First-principles data

amorphous SiO2 with 4.1 OH per nm², bis(ethylcyclopentadienyl)ruthenium adsorbed on a full inhibitor layer of benzotriazole (bound by benzotriazole + OH* → C6H4N3* + H2O; 2.1 per nm²), less one molecule per cell,, 1.45 nm² cell
functional: transition-state theory on rev-vdW-DF2//r²SCAN+rVV10
remark: not checked against measurements; a better pose may have been missed; one patch of a glass that a learned potential made; the reference layer relaxed to a lower form; the slab has a lower form; with estimated vibrations
Ea(molecular desorption, 250 °C) in the Arrhenius rate law: 0.69 eV
log10 of the molecular desorption rate constant in s⁻¹ at 150 °C: 10.0
log10 of the molecular desorption rate constant in s⁻¹ at 250 °C: 11.6
log10 of the molecular desorption rate constant in s⁻¹ at 350 °C: 12.7

a-Si3N4 with 4.3 NH2/nm² and 4.3 NH/nm², tetraisopropoxohafnium adsorbed on a full inhibitor layer of acetylacetone (enol) (bound by Hacac + NH2* → C5H7O2* + NH3; 3.4 per nm²), less one molecule per cell,, 1.16 nm² cell
functional: transition-state theory on optB88-vdW//r²SCAN+rVV10
remark: not checked against measurements; crowded by its periodic images; one patch of a glass that a learned potential made; the slab has a lower form; with estimated vibrations
Ea(molecular desorption, 250 °C) in the Arrhenius rate law: 1.55 eV
log10 of the molecular desorption rate constant in s⁻¹ at 150 °C: 4.7
log10 of the molecular desorption rate constant in s⁻¹ at 250 °C: 8.2
log10 of the molecular desorption rate constant in s⁻¹ at 350 °C: 10.6

bare Ru(0001), tetrakis(dimethylamido)titanium adsorbed on a full inhibitor layer of acetylacetone (enol) (bound by Hacac → C5H7O2* + ½ H2; 2.5 per nm²), less one molecule per cell,, 1.57 nm² cell
functional: transition-state theory on r²SCAN+rVV10
remark: not checked against measurements; with estimated vibrations
Ea(molecular desorption, 250 °C) in the Arrhenius rate law: 0.88 eV
log10(A_des / s⁻¹) for molecular desorption at 250 °C: 18.8
log10 of the molecular desorption rate constant in s⁻¹ at 150 °C: 8.3
log10 of the molecular desorption rate constant in s⁻¹ at 250 °C: 10.3
log10 of the molecular desorption rate constant in s⁻¹ at 350 °C: 11.7

bare Mo(110) surface, bis(cyclopentadienyl)dihydridomolybdenum adsorbed on a full inhibitor layer of (dimethylamino)trimethylsilane (bound by SiMe3(NMe2) → SiC5H14N* + ½ H2; 2.0 per nm²), 1.54 nm² cell
functional: transition-state theory on optB88-vdW//r²SCAN+rVV10
remark: not checked against measurements; it binds more strongly between the inhibitors; rates may be too high at low temperature; with estimated vibrations
Ea(molecular desorption, 250 °C) in the Arrhenius rate law: 0.66 eV
log10 of the molecular desorption rate constant in s⁻¹ at 150 °C: 9.2
log10 of the molecular desorption rate constant in s⁻¹ at 250 °C: 10.7
log10 of the molecular desorption rate constant in s⁻¹ at 350 °C: 11.7

amorphous HfO2 with 6.7 OH per nm², (ethylcyclopentadienyl)(pyrrolyl)ruthenium adsorbed, 1.19 nm² cell
functional: transition-state theory on HSE06-D3(BJ)//r²SCAN+rVV10
remark: not checked against measurements; one patch of a glass that a learned potential made
Ea(molecular desorption, 250 °C) in the Arrhenius rate law: 2.00 eV
log10 of the molecular desorption rate constant in s⁻¹ at 150 °C: -5.2
log10 of the molecular desorption rate constant in s⁻¹ at 250 °C: -0.6
log10 of the molecular desorption rate constant in s⁻¹ at 350 °C: 2.5
log10 of the molecular desorption rate constant in s⁻¹ at 450 °C: 4.7

bare W(110) surface, bis(cyclopentadienyl)dihydridomolybdenum adsorbed, 1.13 nm² cell
functional: transition-state theory on r²SCAN+rVV10
remark: the adsorbed molecule has a nearly broken bond
Ea(molecular desorption, 250 °C) in the Arrhenius rate law: 5.53 eV
log10(A_des / s⁻¹) for molecular desorption at 250 °C: 18.5
log10 of the molecular desorption rate constant in s⁻¹ at 150 °C: -47.4
log10 of the molecular desorption rate constant in s⁻¹ at 250 °C: -34.8
log10 of the molecular desorption rate constant in s⁻¹ at 350 °C: -26.3
log10 of the molecular desorption rate constant in s⁻¹ at 450 °C: -20.1

amorphous Al2O3 film surface with an areal OH density of 7.2/nm², Mo(CO)6 adsorbed on a full inhibitor layer of trichloro(propyl)silane (bound by Si(nPr)Cl3 + H* → SiC3H7Cl2* + HCl; 2.7 per nm²), 1.11 nm² cell
functional: transition-state theory on r²SCAN+rVV10
remark: not checked against measurements; one patch of a glass that a learned potential made; the slab has a lower form; with estimated vibrations
Ea(molecular desorption, 250 °C) in the Arrhenius rate law: 0.60 eV
log10(A_des / s⁻¹) for molecular desorption at 250 °C: 16.4
log10 of the molecular desorption rate constant in s⁻¹ at 150 °C: 9.2
log10 of the molecular desorption rate constant in s⁻¹ at 250 °C: 10.6
log10 of the molecular desorption rate constant in s⁻¹ at 350 °C: 11.5